Simulation summary

RhZn4 [I4/m] / DFT-r2SCAN (remark: the crystal is unstable) / energy to give off solid Zn: -0.10 eV per Zn atom